Relaxed structures from a DFT study of these cases:
- a regular Si-Si bond with added H and Cl near the interface of nitrided SiO2 on Si(001)
- a regular Si-Si bond near the interface of nitrided SiO2 on Si(001)

They can include metastable forms and reference structures, such as a clean host or a free molecule. Learned potentials proposed many of the starting structures, and made any amorphous part.

A periodic cell (ClH6N9O79Si169), relaxed in r2SCAN:
264
Lattice="12.1738 0 0 0 12.1738 0 0.1774 0.0424 29.7856" pbc="T T T"
O 0.749 5.768 0.122
O 4.864 9.845 0.165
O 7.218 2.593 0.301
Si 10.7 11.717 0.33
Si 1.615 0.287 0.363
Si 4.036 5.38 0.544
Si 8.768 3.046 0.552
O 1.289 3.411 0.639
Si 10.769 7.877 0.587
Si 6.362 10.36 0.607
Si 5.785 1.914 0.661
Si 8.488 6.996 0.724
Si 3.417 9.279 0.718
Si 0.077 6.338 1.549
Si 9.795 1.256 1.728
Si 1.414 2.207 1.741
Si 10.948 9.871 1.802
Si 4.857 3.663 1.897
Si 8.614 4.963 1.877
Si 3.76 7.288 1.866
Si 7.351 8.643 1.902
Si 6.108 0.035 1.995
Si 2.422 10.937 1.962
Si 11.646 1.84 3.094
Si 10.562 5.44 3.081
Si 1.842 6.753 3.113
Si 8.03 0.616 3.211
Si 3.082 2.967 3.245
Si 6.741 4.324 3.19
Si 5.558 7.916 3.237
Si 9.169 9.285 3.239
Si 0.599 10.3 3.239
Si 4.245 11.641 3.294
Si 9.859 7.328 4.435
Si 0.039 0.025 4.522
Si 7.382 2.476 4.526
Si 11.057 3.648 4.513
Si 2.431 4.881 4.476
Si 6.151 6.105 4.594
Si 1.257 8.503 4.577
Si 4.902 9.759 4.563
Si 3.704 1.245 4.684
Si 8.584 11.028 4.653
Si 1.838 0.618 5.947
Si 5.578 1.863 5.942
Si 9.211 3.081 5.883
Si 0.663 4.277 5.903
Si 4.271 5.486 5.872
Si 8.031 6.723 5.86
Si 11.604 7.918 5.906
Si 3.09 9.132 5.92
Si 6.728 10.38 5.931
Si 10.434 11.614 5.953
Si 7.382 8.536 7.246
Si 6.146 0.025 7.297
Si 9.81 1.27 7.278
Si 1.262 2.469 7.283
Si 4.918 3.692 7.269
Si 8.606 4.91 7.254
Si 0.042 6.102 7.264
Si 3.694 7.298 7.267
Si 11.028 9.753 7.275
Si 2.473 10.953 7.279
Si 7.991 0.629 8.627
Si 3.093 3.073 8.635
Si 6.757 4.316 8.611
Si 10.412 5.516 8.643
Si 1.862 6.712 8.631
Si 5.544 7.911 8.601
Si 9.194 9.15 8.625
Si 4.303 11.581 8.625
Si 11.622 1.871 8.651
Si 0.671 10.336 8.655
Si 7.375 2.471 9.948
Si 0.069 0.017 9.974
Si 3.685 1.232 9.973
Si 11.034 3.706 10.002
Si 2.49 4.909 10.003
Si 6.16 6.125 10.011
Si 9.795 7.338 10.014
Si 1.259 8.509 10.033
Si 4.907 9.733 9.961
Si 8.595 10.971 9.984
Si 5.533 1.854 11.271
Si 9.196 3.094 11.316
Si 6.745 10.33 11.295
Si 10.435 11.575 11.333
Si 1.877 0.612 11.359
Si 0.682 4.287 11.382
Si 4.309 5.564 11.363
Si 7.985 6.721 11.395
Si 11.601 7.926 11.414
Si 3.094 9.135 11.369
Si 9.851 1.269 12.621
Si 4.943 3.692 12.614
Si 6.096 12.165 12.581
Si 1.31 2.445 12.718
Si 8.593 4.868 12.744
Si 7.349 8.556 12.736
Si 2.433 10.942 12.732
Si 12.213 6.082 12.77
Si 3.721 7.375 12.804
Si 11.009 9.786 12.762
Si 7.96 0.639 13.812
Si 3.197 3.062 14.008
Si 6.705 4.296 14.03
Si 4.305 11.541 13.992
Si 11.655 1.815 14.059
Si 1.844 6.758 14.123
Si 9.165 9.192 14.094
Si 10.413 5.398 14.163
Si 5.576 7.987 14.191
Si 0.63 10.365 14.193
Si 7.273 2.369 15.201
Si 3.802 1.201 15.323
Si 2.598 4.899 15.334
Si 8.514 11.14 15.308
Si 9.807 7.302 15.374
Si 12.206 0.052 15.544
Si 11.16 3.576 15.538
Si 6.189 6.061 15.491
Si 4.968 9.893 15.543
Si 1.199 8.53 15.592
H 8.559 2.77 15.859
Si 5.765 1.29 16.622
Si 1.936 0.919 16.702
Si 1.02 3.912 16.694
Si 4.211 5.849 16.732
Si 7.957 6.98 16.719
Si 6.616 11.229 16.708
Si 10.123 12.108 16.71
Si 3.198 8.908 16.804
Si 11.401 8.069 16.881
H 10.822 9.439 16.926
O 3.739 7.383 17.035
O 7.258 8.487 17.015
Si 10.018 2.332 17.195
O 1.684 2.478 17.157
H 5.58 1.914 17.959
O 0.778 4.855 18.001
O 2.35 12.161 17.991
O 8.923 3.207 18.107
O 4.236 5.186 18.228
N 9.947 11.267 18.254
N 3.017 9.506 18.444
O 0.42 10.48 18.393
N 7.173 10.799 18.367
Si 7.042 9.091 18.523
Cl 11.467 1.956 18.698
Si 1.961 10.814 18.813
Si 8.425 6.674 19.017
O 5.569 8.715 19.031
Si 8.473 11.642 19.116
Si 11.207 7.457 19.241
Si 11.203 10.552 19.227
O 8.205 1.075 19.32
O 8.13 8.263 19.419
Si 8.355 2.685 19.545
O 7.172 5.797 19.523
Si 0.865 5.228 19.57
Si 4.072 8.75 19.611
Si 3.817 5.608 19.746
N 9.963 6.198 19.676
O 0.459 6.804 19.706
O 6.88 3.26 19.935
O 3.7 7.21 19.956
O 2.363 4.985 20.118
N 10.973 8.994 20.062
O 11.906 4.406 20.38
O 1.976 11.062 20.409
O 11.336 11.647 20.429
Si 6.552 4.729 20.557
O 8.748 11.126 20.634
Si 10.361 4.809 20.733
O 4.96 4.952 20.69
N 9.38 3.311 20.819
O 4.052 9.641 20.972
Si 10.075 11.649 21.446
Si 2.918 10.595 21.636
Si 10.732 8.994 21.799
O 7.347 5.013 21.943
O 9.822 0.887 22.094
Si 9.317 2.395 22.322
O 10.443 5.347 22.283
O 9.425 8.16 22.253
O 3.475 11.957 22.299
O 10.461 10.468 22.455
O 12.041 8.458 22.594
O 2.158 9.722 22.751
O 7.854 2.24 23.047
O 5.846 0.518 23.082
O 10.396 2.997 23.349
Si 7.047 5.646 23.398
O 5.451 5.518 23.478
Si 4.308 0.33 23.556
O 0.416 4.456 23.61
Si 10.981 4.486 23.552
O 7.423 7.213 23.565
Si 0.95 9.108 23.611
Si 8.741 8.152 23.734
Si 6.988 1.23 23.992
O 2.898 5.234 23.997
O 3.854 1.784 24.15
O 8.393 9.639 24.308
O 7.793 4.772 24.541
O 7.914 0.066 24.575
Si 4.367 5.43 24.64
O 1.444 7.918 24.588
O 0.367 10.273 24.557
Si 1.572 4.644 24.712
H 9.658 7.514 24.671
O 4.156 11.406 24.739
O 10.375 5.018 24.949
O 10.287 11.451 25.085
O 6.184 1.959 25.24
Si 8.734 10.988 25.154
Si 4.626 2.462 25.437
O 1.869 3.293 25.542
O 4.656 4.085 25.5
O 4.505 6.793 25.5
Si 8.966 4.625 25.654
Si 11.662 10.914 25.734
O 1.113 5.659 25.86
O 5.356 9.392 25.884
Si 0.902 7.231 25.95
Si 4.357 10.657 26.139
O 11.503 7.44 26.209
O 9.034 3.122 26.253
Si 5.256 7.865 26.458
O 0.357 12.048 26.485
O 2.975 10.011 26.709
O 8.366 10.751 26.709
O 6.733 7.355 26.791
N 3.766 2.041 26.892
O 8.695 5.631 26.869
O 11.254 9.876 26.898
Si 2.283 2.93 27.068
O 1.689 7.79 27.232
O 9.213 8.181 27.239
O 4.857 11.747 27.248
Si 10.81 8.395 27.308
O 10.793 1.477 27.471
Si 8.138 7.003 27.483
Si 9.389 2.252 27.582
O 1.147 2.02 27.732
Si 2.862 8.747 27.729
Si 12.241 0.839 27.756
H 7.262 1.33 27.777
O 4.29 7.964 27.76
N 8.228 1.036 27.855
Si 4.208 0.845 28.042
O 2.337 4.242 28.044
Si 8.442 11.537 28.121
O 9.54 3.303 28.827
O 11.341 8.082 28.788
O 9.863 11.319 28.896
O 2.946 0.409 28.965
O 5.344 1.483 29.004
O 7.296 10.839 29.024
O 7.922 6.805 29.059
H 5.121 5.619 29.169
O 2.556 9.196 29.238
N 0.212 0.103 29.34
Si 2.093 4.698 29.598

A periodic cell (ClH6N9O79Si169), relaxed in r2SCAN:
264
Lattice="12.1738 0 0 0 12.1738 0 0.1774 0.0424 29.7856" pbc="T T T"
O 0.759 5.779 0.123
O 4.859 9.861 0.169
O 7.219 2.605 0.285
Si 10.7 11.733 0.343
Si 1.609 0.297 0.366
Si 8.769 3.058 0.54
Si 4.048 5.399 0.531
Si 5.786 1.923 0.644
O 1.314 3.421 0.621
Si 10.785 7.89 0.596
Si 6.358 10.373 0.609
Si 8.504 7.001 0.725
Si 3.416 9.288 0.725
Si 0.092 6.35 1.552
Si 9.802 1.28 1.728
Si 1.424 2.228 1.736
Si 10.955 9.887 1.807
Si 4.867 3.679 1.88
Si 8.63 4.971 1.878
Si 3.772 7.299 1.866
Si 7.361 8.654 1.89
Si 6.113 0.053 1.988
Si 2.424 10.952 1.961
Si 11.657 1.872 3.086
Si 10.578 5.453 3.081
Si 1.856 6.77 3.114
Si 8.036 0.636 3.203
Si 3.095 2.993 3.235
Si 6.749 4.337 3.181
Si 5.573 7.931 3.23
Si 9.175 9.299 3.235
Si 0.604 10.322 3.241
Si 4.25 11.663 3.284
Si 9.875 7.344 4.431
Si 0.057 0.059 4.51
Si 7.396 2.494 4.519
Si 11.079 3.671 4.518
Si 2.453 4.905 4.477
Si 4.913 9.78 4.546
Si 6.165 6.12 4.586
Si 1.268 8.526 4.571
Si 8.593 11.05 4.641
Si 3.723 1.273 4.668
Si 8.044 6.739 5.849
Si 1.862 0.651 5.932
Si 5.593 1.887 5.932
Si 9.226 3.102 5.874
Si 0.689 4.301 5.905
Si 4.29 5.517 5.876
Si 11.62 7.94 5.904
Si 3.104 9.159 5.905
Si 6.735 10.405 5.915
Si 10.449 11.65 5.928
Si 8.625 4.929 7.245
Si 7.389 8.558 7.22
Si 11.048 9.799 7.245
Si 6.161 0.049 7.286
Si 9.828 1.294 7.269
Si 1.295 2.492 7.282
Si 4.94 3.716 7.263
Si 0.075 6.127 7.265
Si 3.709 7.341 7.266
Si 2.508 10.99 7.256
Si 8.002 0.66 8.614
Si 11.649 1.888 8.635
Si 3.128 3.091 8.64
Si 6.774 4.348 8.604
Si 10.436 5.534 8.624
Si 1.895 6.734 8.645
Si 5.555 7.969 8.599
Si 9.202 9.203 8.57
Si 0.705 10.375 8.612
Si 4.327 11.611 8.626
Si 7.386 2.499 9.94
Si 9.825 7.401 9.93
Si 0.103 0.032 9.952
Si 3.717 1.251 9.988
Si 11.067 3.719 9.984
Si 2.537 4.918 10.018
Si 6.155 6.17 9.979
Si 1.296 8.571 9.999
Si 4.953 9.795 9.993
Si 8.59 10.996 9.963
Si 5.561 1.885 11.298
Si 9.217 3.124 11.282
Si 7.99 6.855 11.273
Si 11.621 7.983 11.332
Si 10.453 11.558 11.268
Si 1.901 0.623 11.358
Si 0.718 4.287 11.376
Si 4.357 5.564 11.397
Si 3.128 9.163 11.362
Si 6.771 10.444 11.369
Si 9.882 1.239 12.534
Si 8.619 5.026 12.551
Si 6.165 0.125 12.724
Si 1.352 2.442 12.742
Si 5.025 3.696 12.678
Si 0.089 6.158 12.659
Si 7.36 8.615 12.728
Si 10.999 9.786 12.731
Si 2.498 10.967 12.733
Si 3.731 7.389 12.796
Si 10.43 5.515 13.945
Si 8.095 0.792 13.95
Si 11.633 1.773 13.996
Si 6.888 4.364 13.957
Si 3.234 3.069 14.062
Si 1.84 6.745 14.096
Si 9.159 9.231 14.12
Si 0.664 10.306 14.109
Si 4.32 11.619 14.076
Si 5.575 8.01 14.161
Si 8.293 2.849 15.111
Si 10.726 3.569 15.23
Si 2.385 4.828 15.347
Si 9.745 7.27 15.341
Si 6.096 6.042 15.415
Si 8.491 11.183 15.385
Si 12.204 12.108 15.445
Si 3.793 1.254 15.473
Si 4.951 9.885 15.545
Si 1.159 8.494 15.566
Si 0.609 3.823 16.598
Si 1.795 0.893 16.685
Si 4.079 5.805 16.688
Si 7.869 6.891 16.687
Si 3.155 8.895 16.774
Si 6.575 11.17 16.79
Si 10.262 11.786 16.794
Si 11.35 7.991 16.871
H 10.807 9.377 16.89
Si 7.079 2.945 17.04
H 6.193 4.134 17.021
O 3.675 7.36 16.989
O 7.236 8.417 17.019
Si 5.565 1.133 17.088
O 1.226 2.383 17.122
Cl 10.385 1.605 17.5
O 0.525 4.801 17.901
O 2.173 12.145 17.996
O 4.179 5.174 18.197
O 8.148 3.241 18.272
N 9.888 11.036 18.327
H 4.895 1.049 18.42
N 2.977 9.494 18.418
N 7.124 10.66 18.434
Si 6.974 8.952 18.542
O 0.36 10.348 18.459
Si 1.895 10.773 18.818
Si 8.298 6.479 18.99
O 5.483 8.574 19.006
Si 8.414 11.499 19.19
Si 11.098 7.335 19.254
Si 11.159 10.401 19.317
O 8.082 0.925 19.435
O 8.008 8.06 19.444
Si 0.727 5.083 19.482
O 7.086 5.536 19.495
N 9.86 6.049 19.628
Si 3.988 8.683 19.587
Si 8.073 2.538 19.72
Si 3.699 5.561 19.705
O 0.329 6.645 19.726
O 3.527 7.16 19.921
O 2.249 4.864 19.973
N 10.924 8.853 20.137
O 11.792 4.178 20.246
O 6.645 3.051 20.356
O 1.954 11.03 20.412
O 11.281 11.572 20.453
Si 6.41 4.639 20.66
Si 10.278 4.653 20.663
O 4.824 4.952 20.706
O 8.718 10.985 20.704
N 9.284 3.171 20.805
O 4.007 9.571 20.95
Si 10.041 11.541 21.5
Si 2.903 10.551 21.63
Si 10.726 8.874 21.875
O 7.274 5.076 21.966
O 9.76 0.771 22.153
O 10.441 5.234 22.191
Si 9.295 2.298 22.342
O 3.49 11.904 22.287
O 9.423 8.055 22.356
O 10.473 10.367 22.497
O 12.049 8.37 22.664
O 2.137 9.696 22.755
O 5.842 0.475 23.112
O 7.848 2.212 23.1
O 10.416 2.917 23.311
Si 6.982 5.672 23.433
Si 10.966 4.423 23.494
O 5.387 5.532 23.493
Si 4.296 0.287 23.559
O 0.401 4.418 23.585
O 7.345 7.238 23.627
Si 0.958 9.074 23.648
Si 8.695 8.126 23.813
Si 6.968 1.202 24.029
O 2.85 5.255 24.033
O 3.834 1.743 24.146
O 8.388 9.637 24.334
O 7.899 0.052 24.624
O 7.731 4.784 24.565
O 1.488 7.912 24.638
O 0.366 10.246 24.581
Si 1.525 4.629 24.716
Si 4.323 5.425 24.67
O 4.122 11.367 24.743
H 9.56 7.475 24.788
O 10.331 4.992 24.863
O 10.291 11.445 25.087
Si 8.739 10.981 25.181
O 6.154 1.939 25.261
Si 4.594 2.438 25.433
O 1.845 3.282 25.543
O 4.619 4.059 25.49
Si 8.947 4.628 25.631
O 4.494 6.765 25.558
Si 11.666 10.918 25.746
O 1.018 5.632 25.855
O 5.347 9.372 25.901
Si 0.9 7.213 25.976
Si 4.334 10.629 26.149
O 9.025 3.13 26.242
O 11.506 7.485 26.214
Si 5.261 7.851 26.49
O 0.363 12.063 26.481
O 2.958 9.969 26.72
O 8.386 10.74 26.735
O 8.737 5.652 26.844
O 6.745 7.351 26.807
N 3.74 2.028 26.891
O 11.254 9.907 26.933
Si 2.268 2.932 27.07
O 4.829 11.732 27.246
O 1.714 7.715 27.266
O 9.221 8.196 27.281
Si 10.817 8.421 27.331
O 10.783 1.475 27.46
Si 8.157 7 27.491
Si 9.383 2.259 27.571
O 1.13 2.038 27.749
Si 12.234 0.847 27.758
N 8.221 1.044 27.845
H 7.255 1.337 27.764
O 4.307 7.96 27.8
Si 2.861 8.713 27.753
Si 4.195 0.839 28.04
O 2.339 4.258 28.028
Si 8.439 11.55 28.134
O 9.54 3.312 28.814
O 11.37 8.094 28.8
O 9.851 11.336 28.921
O 2.936 0.411 28.967
O 5.339 1.482 28.991
O 7.28 10.859 29.022
O 7.943 6.77 29.062
H 5.138 5.642 29.16
N 0.206 0.113 29.342
O 2.546 9.184 29.252
Si 2.106 4.716 29.585

A periodic cell (ClH6N9O79Si169), relaxed in HSE06:
264
Lattice="12.1738 0 0 0 12.1738 0 0.1774 0.0424 29.7856" pbc="T T T"
O 0.743 5.756 0.159
O 4.877 9.84 0.189
O 7.216 2.593 0.332
Si 10.702 11.737 0.348
Si 1.612 0.298 0.381
Si 8.763 3.053 0.571
Si 4.028 5.385 0.573
Si 10.774 7.885 0.621
Si 6.368 10.37 0.628
Si 5.781 1.916 0.676
O 1.297 3.404 0.66
Si 8.502 6.993 0.749
Si 3.429 9.277 0.736
Si 0.078 6.34 1.577
Si 9.796 1.269 1.749
Si 1.415 2.209 1.769
Si 10.946 9.887 1.82
Si 4.86 3.668 1.914
Si 8.617 4.964 1.905
Si 3.76 7.292 1.894
Si 7.354 8.646 1.912
Si 6.103 0.041 2.015
Si 2.423 10.939 1.969
Si 11.645 1.85 3.114
Si 10.567 5.444 3.101
Si 1.842 6.763 3.138
Si 8.029 0.623 3.223
Si 6.741 4.329 3.208
Si 9.168 9.293 3.25
Si 3.086 2.977 3.262
Si 5.564 7.923 3.252
Si 0.601 10.31 3.252
Si 4.239 11.649 3.307
Si 9.862 7.336 4.442
Si 0.042 0.033 4.534
Si 7.385 2.481 4.537
Si 11.064 3.656 4.532
Si 2.438 4.891 4.494
Si 6.155 6.112 4.607
Si 1.256 8.515 4.593
Si 4.901 9.768 4.571
Si 3.708 1.255 4.696
Si 8.581 11.037 4.663
Si 9.213 3.088 5.89
Si 0.671 4.285 5.918
Si 4.277 5.499 5.886
Si 8.037 6.73 5.865
Si 11.602 7.929 5.917
Si 3.092 9.143 5.929
Si 6.725 10.392 5.939
Si 1.842 0.633 5.953
Si 5.583 1.871 5.951
Si 10.433 11.623 5.957
Si 7.386 8.545 7.242
Si 6.147 0.037 7.307
Si 9.812 1.278 7.282
Si 1.27 2.477 7.296
Si 4.927 3.702 7.276
Si 8.608 4.916 7.258
Si 0.046 6.111 7.269
Si 3.699 7.313 7.278
Si 11.024 9.765 7.28
Si 2.482 10.972 7.279
Si 7.993 0.641 8.631
Si 3.107 3.077 8.642
Si 6.762 4.327 8.619
Si 10.413 5.522 8.64
Si 1.867 6.716 8.634
Si 5.555 7.929 8.603
Si 9.188 9.164 8.626
Si 0.676 10.361 8.639
Si 4.305 11.595 8.637
Si 11.623 1.881 8.653
Si 0.07 0.028 9.972
Si 3.69 1.241 9.993
Si 7.377 2.48 9.954
Si 11.033 3.714 10
Si 2.498 4.907 10.005
Si 6.16 6.142 10.009
Si 9.788 7.344 9.998
Si 1.273 8.539 9.999
Si 4.936 9.754 9.968
Si 8.591 10.984 9.988
Si 5.545 1.858 11.29
Si 9.193 3.115 11.316
Si 3.116 9.132 11.336
Si 6.755 10.375 11.332
Si 10.433 11.585 11.325
Si 1.869 0.623 11.365
Si 0.686 4.282 11.374
Si 4.316 5.564 11.362
Si 7.978 6.746 11.39
Si 11.611 7.958 11.352
Si 9.851 1.279 12.609
Si 4.952 3.695 12.618
Si 6.129 0.039 12.655
Si 1.278 2.441 12.747
Si 8.584 4.896 12.732
Si 12.245 6.135 12.685
Si 7.361 8.586 12.744
Si 11.01 9.783 12.729
Si 2.479 10.935 12.685
Si 3.725 7.379 12.787
Si 8.007 0.721 13.893
Si 3.192 3.051 13.996
Si 6.707 4.291 14.045
Si 10.459 5.481 14.041
Si 4.298 11.56 14.011
Si 11.601 1.796 14.093
Si 1.852 6.733 14.097
Si 9.184 9.223 14.105
Si 0.689 10.291 14.092
Si 5.566 8.006 14.167
Si 3.773 1.217 15.35
Si 7.341 2.436 15.336
Si 2.542 4.851 15.325
Si 8.527 11.177 15.343
Si 11.043 3.661 15.447
Si 9.789 7.305 15.35
Si 0.103 12.101 15.44
Si 6.146 6.086 15.453
Si 4.959 9.892 15.535
Si 1.205 8.494 15.561
H 8.539 4.993 16.312
Si 5.748 1.288 16.621
Si 8.975 3.573 16.564
Si 1.881 0.887 16.692
Si 0.902 3.87 16.651
Si 4.171 5.832 16.701
Si 7.923 6.961 16.697
Si 6.602 11.222 16.705
Si 10.339 11.752 16.739
Si 3.19 8.895 16.791
H 10.879 9.431 16.842
Si 11.405 8.037 16.859
O 3.709 7.365 17.012
O 7.25 8.488 17.002
O 1.451 2.404 17.164
Cl 10.745 1.506 17.571
O 0.744 4.847 17.939
H 5.546 1.857 17.979
O 2.278 12.13 17.986
O 8.77 3.506 18.196
O 4.225 5.167 18.194
N 9.922 11.025 18.264
N 3.01 9.486 18.435
O 0.406 10.389 18.439
N 7.148 10.785 18.36
Si 7.027 9.069 18.51
Si 1.944 10.779 18.821
Si 8.384 6.629 18.992
O 5.552 8.706 19.022
Si 8.469 11.618 19.072
O 8.251 1.08 19.157
Si 11.176 7.402 19.246
Si 11.196 10.443 19.28
O 8.094 8.217 19.41
Si 8.323 2.68 19.508
Si 0.838 5.167 19.515
O 7.158 5.729 19.521
N 9.935 6.153 19.639
Si 4.057 8.718 19.601
Si 3.8 5.573 19.712
O 0.416 6.729 19.706
O 3.686 7.174 19.928
O 6.846 3.178 20.009
O 2.339 4.942 20.058
N 10.966 8.915 20.117
O 11.868 4.282 20.242
O 1.98 11.042 20.412
O 11.3 11.631 20.392
Si 6.527 4.677 20.564
O 8.707 11.181 20.617
Si 10.354 4.74 20.665
O 4.933 4.912 20.662
N 9.377 3.248 20.782
O 4.025 9.589 20.973
Si 10.053 11.636 21.428
Si 2.912 10.561 21.641
Si 10.714 8.952 21.843
O 7.313 4.991 21.949
O 9.843 0.865 22.1
O 10.502 5.293 22.203
Si 9.31 2.363 22.303
O 9.416 8.126 22.314
O 3.48 11.913 22.31
O 10.426 10.447 22.426
O 12.019 8.452 22.655
O 2.138 9.702 22.755
O 7.851 2.202 23.031
O 5.837 0.488 23.091
O 10.378 2.983 23.328
Si 7.014 5.638 23.395
Si 10.979 4.463 23.513
O 5.418 5.518 23.467
Si 4.302 0.293 23.57
O 0.411 4.421 23.621
O 7.386 7.204 23.567
Si 0.942 9.113 23.645
Si 8.698 8.141 23.775
Si 6.979 1.211 23.988
O 2.876 5.256 24.026
O 3.84 1.742 24.164
O 8.361 9.633 24.335
O 7.758 4.773 24.547
O 7.904 0.058 24.586
Si 4.356 5.424 24.647
O 1.433 7.934 24.632
O 0.371 10.294 24.575
Si 1.555 4.642 24.727
H 9.588 7.503 24.737
O 4.155 11.373 24.754
O 10.339 5.03 24.879
O 10.272 11.422 25.091
O 6.173 1.95 25.225
Si 8.716 10.982 25.174
Si 4.616 2.446 25.433
O 4.645 4.065 25.478
O 4.533 6.77 25.523
O 1.878 3.304 25.563
Si 8.956 4.64 25.634
Si 11.651 10.917 25.752
O 1.07 5.656 25.863
O 5.35 9.378 25.919
Si 0.886 7.228 25.98
O 11.491 7.442 26.247
Si 4.348 10.641 26.163
O 9.048 3.152 26.264
Si 5.259 7.851 26.486
O 0.325 12.06 26.504
O 2.972 9.988 26.732
O 8.359 10.771 26.733
O 8.709 5.659 26.841
O 6.735 7.362 26.842
N 3.771 2.048 26.904
O 11.259 9.876 26.915
Si 2.289 2.936 27.086
O 1.687 7.768 27.259
O 9.212 8.195 27.279
Si 10.807 8.404 27.343
O 4.829 11.746 27.262
O 10.798 1.518 27.496
Si 8.15 7.003 27.505
Si 9.391 2.283 27.596
O 1.155 2.019 27.735
Si 12.235 0.856 27.774
H 7.269 1.354 27.789
O 4.282 7.937 27.777
Si 2.861 8.726 27.751
N 8.234 1.061 27.862
Si 4.204 0.853 28.058
O 2.337 4.239 28.072
Si 8.445 11.564 28.141
O 9.525 3.324 28.848
O 11.336 8.098 28.822
O 9.866 11.351 28.913
O 2.946 0.435 28.99
O 5.343 1.485 29.019
O 7.963 6.769 29.078
O 7.306 10.873 29.056
H 5.11 5.633 29.199
O 2.57 9.182 29.257
N 0.21 0.124 29.358
Si 2.089 4.694 29.625
